Simulation summary

## ZrRuSb [F-43m], (110) surface
r²SCAN results
vacuum work function: 3.91 eV

## Ca2 O6 Ru1 Ti1(10-1) surface [No. 14]
r²SCAN results
E_surf: 1.36 J/m2

## Bi2 Hf3 Sb1 [No. 63]
r²SCAN results
ρ: 12.40 g/cc
formation energy with respect to competing phases: -11 meV/atom
E_coh per atom: 4.75 eV/atom
total density of states (TDOS) at EF: 0.47 per eV per atom

## ordered InTe0.5Se0.5(11-24) surface [No. 187]
the study of adsorption in HSE06+D4 (starting from r2SCAN+rVV10's structures) results
ΔE_ads(CO) at the HSE06-D4 level: -0.51 eV

## Ag2 Hg1 Se3 Sn1 Te1 [No. 1]
HSE06+D3 results
calculated VBM–CBM gap: 0.65 eV

## MoB (molybdenum monoboride) [No. 187], (10-11) surface
r²SCAN results
E_surf: 1.74 J/m2

## Al2 Au6 In1 [No. 139]
r2SCAN+rVV10, harmonic results
lowest Γ-point optical phonon frequency (r2SCAN, negative if imaginary): 22 1/cm
highest Γ-point phonon frequency without LO-TO splitting (r2SCAN): 229 1/cm
minimum r2SCAN phonon frequency at cell-doubling zone-boundary points (negative if imaginary): -24 1/cm
frequency of the most unstable phonon mode from r2SCAN (negative, or 0 if all modes are stable): -24 1/cm
maximum phonon frequency (r2SCAN): 251 1/cm

## Al2 Cu3 La1 [No. 65]
phonons alone in r2SCAN, at 300 K results
electron MFP at 300 K from r²SCAN: 9.0 nm

## Ge2 Mn2 Pr1(112) surface [No. 139]
r²SCAN results
vacuum work function: 4.08 eV

## Ta2Ni3Ru3 [Pmmm]
r²SCAN results
K0: 268 GPa

## Ni6 O7(11-1) surface [No. 2]
r²SCAN results
E_surf: 1.16 J/m2

## Li1 Nd1 O8 Se2 [No. 2]
HSE06 results
remark: 4f levels left out
calculated VBM–CBM gap: 5.81 eV

## hessite (silver telluride)
r2SCAN+rVV10 results
ρ: 8.45 g/cc
formation energy with respect to competing phases: -46 meV/atom
E_coh per atom: 3.03 eV/atom
total density of states (TDOS) at EF: 0.01 per eV per atom
experiment: density = 8.4 g/cm³ (hessite, calculated from X-ray cell), cohesive energy = 2.82 eV per atom (heats of formation)

## Ca1 O6 Pd1 Te1(10-13) surface [No. 163]
r²SCAN results
remark: may be polar
E_surf: 1.32 J/m2

## Fe1 Ga8 Zr2(100) surface [No. 123]
r²SCAN results
E_surf: 1.14 J/m2

## YTh2 [P-3m1]
r2SCAN+D4 results
ρ: 9.52 g/cc
formation energy with respect to competing phases: 46 meV/atom
total density of states (TDOS) at EF: 1.06 per eV per atom